PBEsol gives Cd substituting for Na in NaGaCl4 [P212121] (1 in 4) a calculated largest gap near EF of 2.583 eV and a calculated occupied-unoccupied gap of 0.000 eV.